Compound	Space group	Theory	Volumetric mass density [g/cm³]	Signed distance to the hull of all other phases (positive above) [meV/atom]	Cohesive energy of the solid [eV/atom]
cubic BaGe2Se5	Fd-3m	r2SCAN+rVV10	4.70	18	3.84